Formula, System, Theory, Remark, "Most negative segregation energy among the sites, from the most stable site in bulk Ru (negative = attractive) [eV]"
F-containing Σ7 (0001) CSL twist boundary in hcp Ru, solute concentration per unit boundary area: 0.75 nm⁻², PBEsol, the same calculation in r2SCAN missed its lab check, -1.56